According to DFT-PBEsol, the (11-20) surface of TiO (P-6m2) (4.2 Å film) has a density of electronic states g(E) within roughly 0.2 eV on either side of the Fermi level of 1.163 states/eV per atom.
According to rev-vdW-DF2, WTiSe<sub>4</sub> (tungsten titanium selenide) (P-6m2) has a density of electronic states g(E) within roughly 0.4 eV on either side of the Fermi level of 0.310 states/eV per atom.
At the rVV10 level, MnCl2 (C2/m) shows a lattice parameter along the a axis of 6.382 Å, a b-axis length of 3.694 Å and a length of lattice vector c of 6.156 Å.
According to PET-OMAD-S (machine-learned potential), K2HCl (R-3m) has a bulk modulus B of 15 GPa.
According to DFT-PBEsol, CaBrCl (P2/m) has a mean NN distance of 2.768 Å, a lattice parameter β (conventional cell) of 94.43 deg, an average bond length from Br to its 3 closest atoms of 2.867 Å and an average bond length from Cl to its 3 closest atoms of 2.728 Å.
According to B3LYP, a neutral Ge antisite on the Sn site (site 1 of 2) in SnSi<sub>2</sub>Ge<sub>3</sub> (P3m1) (48-atom cell) (remark: doubtful) has a calculated width of the largest electronic gap close to E<sub>F</sub> of 0.219 eV and a calculated HOMO-LUMO gap of 0.219 eV.
At the EAM (force field) level, L12 Au<sub>3</sub>Ni(111) (Pm-3m) (11.5 Å film) shows a γ<sub>surf</sub> of 1.04 J m-2.
According to DFT-PBEsol, LaCuSb<sub>2</sub> (lanthanum copper antimonide) (P4/nmm) has a density of electronic states g(E) within roughly 0.2 eV on either side of the Fermi level of 0.306 states/eV per atom.